Simulation summary

HISS gives WAu9Sn2 (space group R3, No. 146) (far pair) a D(E) averaged from about 0.4 eV below to about 0.4 eV above EF of 0.376 states/eV per atom.